DFT results

At the r²SCAN + SOC level, FeSb₂ [I4/mcm] shows a Fe orbital moment for magnetization along the c axis of 0.088 μ_B, a Sb orbital moment for magnetization along the c axis of 0.011 μ_B, a Fe orbital magnetic moment (spin quantization axis along a) of 0.089 μ_B and a Sb orbital magnetic moment (spin quantization axis along a) of 0.012 μ_B. According to r²SCAN+U, Na3Ni2OsO6 [C2/m] has an Os quadrupolar coupling magnitude of 151 MHz and a highest-frequency Os NQR line of 76.3 MHz. According to HSE06 + SOC, Ag₃InAl₂Se₆ [I4̄] has an intrinsic σ/τ along the a axis at 900 K of 0.00011 ×10¹⁸ per Ω m s and a ratio of c-axis electrical conductivity to relaxation time at 900 K without doping of 0.00011 ×10¹⁸ per Ω m s. According to r²SCAN shifted to the HSE06 gap, Y₅Pa₂O₁₂ [C2/m] has an α at 589 nm (direct transitions only) of 10 per μm. According to r²SCAN, the 193Ir Mössbauer spectrum of La2Rh3IrAs4 [P-4m2] has an electric quadrupole splitting at the iridium nucleus of -2.45 mm/s, an electric field gradient V_zz at Ir of -15.9 ×10²¹ V/m² and a (V_xx − V_yy)/V_zz at the Ir site of 0.00. According to r²SCAN + SOC, Ti₃Nb₂Mn [P2₁/m] has a m_orb(Mn) for M ∥ [1 0 −0.28] of 0.004 μ_B and a m_orb(Mn) for M ∥ [0.57 0 1] of 0.007 μ_B. At the r²SCAN + SOC level, Ti₆MoCo₅ [Cmmm] shows a MAE per unit volume of 0.014 MJ/m³ and a magnetic anisotropy ΔE of 0.0028 meV per magnetic atom. According to r²SCAN+U+rVV10, CoMn2O6 [C2/m] has a Curie–Weiss temperature of 96 K. At the r²SCAN+rVV10 shifted to the HSE06 gap level, C₁₃H₁₁N [Pc] shows a ν_d of 7.9. At the r²SCAN level, Fe₂AuAl₃ [P4/mmm] shows an electric field gradient V_zz at Au of -7.85 ×10²¹ V/m², a (V_xx − V_yy)/V_zz at the Au site of 0.00, an Au quadrupolar coupling magnitude of 104 MHz and a highest-frequency Au NQR line of 51.9 MHz. At the r²SCAN with HSE06 band edges level, a titanium atom occupying a niobium lattice site (Ti_Nb) in LuNbO₄ [P2/c] shows a transition level ε(0/1-) measured from the VBM of 1.04 eV and a transition level ε(0/1-) measured down from the CBM of 3.93 eV. At the r²SCAN level, FePtO₂ [R3̄m] shows a Curie–Weiss temperature of -325 K. According to r²SCAN, Sr₃Ag [P4/mmm] has a Drude plasma frequency of 2.77 eV, a √⟨v_F²⟩ of 4.84 ×10⁵ m/s, an interconnect figure of merit ρλ of 33.2 ×10⁻¹⁶ Ω m², a minimum plasma frequency of 1.89 eV, a highest plasma frequency ω_p in any direction of 3.12 eV and a ρ × λ (best axis) of 27.1 ×10⁻¹⁶ Ω m². At the r²SCAN level, 193Ir Mössbauer spectroscopy of Ni₃Ir₂Cu [Fddd] shows an electric quadrupole splitting at the iridium nucleus of 0.19 mm/s, an electric field gradient V_zz at Ir of 1.08 ×10²¹ V/m² and a (V_xx − V_yy)/V_zz at the Ir site of 0.91. At the r²SCAN level, CrAl4 [I4/m] shows a 16 component of the elastic stiffness tensor in Voigt notation of 4.6 GPa. At the r²SCAN+rVV10 shifted to the HSE06 gap level, C₁₁H₈N₄ [P2₁/m] shows a refractive index n (λ = 589 nm) of 2.74 and an optical birefringence at 589 nm of 3.101. At the r²SCAN with HSE06 band edges level, a magnesium atom occupying a gallium lattice site (Mg_Ga) in GaVO₄ [C2/m] (growth conditions giving the lowest defect formation energy) (remark: further charges may be stable) shows a defect formation energy at mid-gap of 1.10 eV. According to r²SCAN, Na₂LaIrO₆ [P2₁/c] has a theoretical electronic band gap E_g with SOC included of 0.07 eV. At the HSE06 + SOC level, electrons as charge carriers in K₂P₃ [Fmmm] shows a Seebeck coefficient α for a doping density of 1e+18/cm³ at 300 K of -453 uV/K, a Seebeck coefficient α for a doping density of 1e+19/cm³ at 300 K of -259 uV/K, a Seebeck coefficient α for a doping density of 1e+20/cm³ at 300 K of -99 uV/K and a Seebeck coefficient α for a doping density of 1e+21/cm³ at 300 K of -72 uV/K. According to r²SCAN+rVV10 shifted to the HSE06 gap, K₂FeSe₂ [Ibam] has an α at 589 nm (direct transitions only) of 18 per μm. At the r²SCAN+rVV10 with HSE06 band edges level, lithium niobate-structured LiTaO₃(112̄0) with a Rh(111) overlayer shows an n-type Schottky barrier of 1.86 eV. At the r²SCAN level, Ca₆Au₂Ga [Fmmm] shows an electric field gradient V_zz at Au of -4.85 ×10²¹ V/m², a (V_xx − V_yy)/V_zz at the Au site of 0.07, an Au quadrupolar coupling magnitude of 64.2 MHz and a highest-frequency Au NQR line of 32.1 MHz. At the DD-RSH-CAM level, a vanadium-on-calcium antisite defect in CaV₂O₆ [C2/m] (remark: further charges may be stable) shows a transition level ε(3+/2+) measured from the VBM of 0.87 eV, a transition level ε(1+/1-) measured from the VBM of 4.19 eV and a transition level ε(1+/1-) measured down from the CBM of 2.22 eV. According to r²SCAN, the 193Ir Mössbauer spectrum of SrFeIrP2 [I-4m2] has an electric quadrupole splitting at the iridium nucleus of 2.47 mm/s, an electric field gradient V_zz at Ir of 16.0 ×10²¹ V/m² and a (V_xx − V_yy)/V_zz at the Ir site of 0.05. At the r²SCAN with HSE06 band edges level, a carbon atom occupying an oxygen lattice site (C_O) in BaSi₂O₅ [Pnma] (growth environment most conducive to this defect, lattice site 4c (0.34, 0.25, 0.04)) (remark: further charges may be stable) shows a defect formation energy ΔH_D,q (q = +2, E_F = E_V) of 2.11 eV. According to r²SCAN, Zr3NiIrPtAl3 [P-6] has an electric field gradient V_zz at Ir of 49.1 ×10²¹ V/m², a (V_xx − V_yy)/V_zz at the Ir site of 0.00, an Ir quadrupolar coupling magnitude of 969 MHz and a highest-frequency Ir NQR line of 485 MHz. At the r²SCAN level, K₃AuO₃ [P2₁/c] shows an electric field gradient V_zz at Au of 22.1 ×10²¹ V/m², a (V_xx − V_yy)/V_zz at the Au site of 0.36, an Au quadrupolar coupling magnitude of 292 MHz and a highest-frequency Au NQR line of 149 MHz. According to r²SCAN, Cu3Au2Zn3 [Pmmm] has an electric field gradient V_zz at Au of 5.29 ×10²¹ V/m², a (V_xx − V_yy)/V_zz at the Au site of 0.91, an Au quadrupolar coupling magnitude of 70.0 MHz and a highest-frequency Au NQR line of 39.5 MHz. According to r²SCAN+rVV10, HgSn2Br4 [Cc] has an electric field gradient V_zz at Hg of 4.11 ×10²¹ V/m², a (V_xx − V_yy)/V_zz at the Hg site of 0.87, a Hg quadrupolar coupling magnitude of 38.5 MHz and a highest-frequency Hg NQR line of 21.5 MHz. According to r²SCAN+rVV10 with HSE06 band edges, W on As's site in CuAsO4 [C2/m] (in equilibrium with the phases into which the crystal would decompose) has a defect formation energy ΔH_D,q (q = +1, E_F = E_V) of -0.04 eV and a defect formation energy ΔH_D,q (q = 0, E_F = E_V) of 1.33 eV. At the r²SCAN with HSE06 band edges level, a magnesium-on-indium antisite defect (Mg_In) in Mg₂InPN₄ [Pmn2₁] (in equilibrium with the host's decomposition products) shows a defect formation energy at mid-gap of 0.42 eV. At the r²SCAN with HSE06 band edges level, interstitial scandium (Scᵢ) in zircon-type ScVO₄ [I4₁/amd] (growth conditions giving the lowest defect formation energy) (remark: further charges may be stable) shows a defect formation energy ΔH_D,q (q = +1, E_F = E_V) of 0.64 eV.